Computed values

formula	space group	case	theory	remark	result
1T-TiSe2	P-3m1	Cd substituting for Ti, 1 in 9	r²SCAN+D3(BJ)-ATM	-	N(E) within ~0.4 eV of EF 0.291 states/eV per atom
WIrCo2	Ama2	Mn substituting for Co (next to 6 Co, 2 Ir and 4 W), 1 in 16	HSE12s	-	N(E) within ~0.4 eV of EF 0.371 states/eV per atom; spin polarization ratio near the Fermi energy 32.80 %; largest local spin magnetic moment μ_spin 3.728 μB
Ni	Fm-3m	Mg substituting for Ni, 1 in 27	DFT (r2SCAN)	-	N(E) within ~0.4 eV of EF 1.152 states/eV per atom; spin polarization ratio near the Fermi energy -72.06 %; total magnetic moment per cell 16.75 μB; largest local spin magnetic moment μ_spin 0.707 μB
ZrPd14Au	P4/mmm	neutral Pd vacancy (site 1 of 5), 32-atom cell	r²SCAN+SOC	-	N(E) within ~0.4 eV of EF 1.091 states/eV per atom
TiV₅Sn₂	P-4m2, #115	Hf(Ti) defect, 1/4 substitution	DFT (r2SCAN)	-	N(E) within ~0.4 eV of EF 1.266 states/eV per atom
NbMoS₂Se₂	Imm2, #44	-	r²SCAN+rVV10	-	N(E) within ~0.4 eV of EF 0.354 states/eV per atom
Ba4Pb2Bi5	P2/m	-	SG4	-	N(E) within ~0.4 eV of EF 0.517 states/eV per atom
La₂Nb₂O₅S₂	I4/mmm, #139	-	hybrid DFT (HSE06)	-	N(E) within ~0.4 eV of EF 0.294 states/eV per atom
Ag₃Te₂	P2, #3	-	DFT (PBEsol)	-	N(E) within ~0.4 eV of EF 0.448 states/eV per atom
potassium hexabromoiridate(IV) (K₂IrBr₆)	Fm-3m, #225	neutral V(Ir) defect, periodic cell with 36 atoms	DFT (PBEsol)	-	N(E) within ~0.4 eV of EF 1.041 states/eV per atom
Ta₂W₃C₅	Cm, #8	vanadium dopant on a W site (site 2 of 2), 1/9 substitution	hybrid DFT (HSE06)	-	N(E) within ~0.4 eV of EF 0.443 states/eV per atom
RuWO₅	Pmma, #51	-	hybrid DFT (HSE06)	doubtful: the average over energy may be far from the value at the Fermi level itself, and can even change the other way	N(E) within ~0.4 eV of EF 0.126 states/eV per atom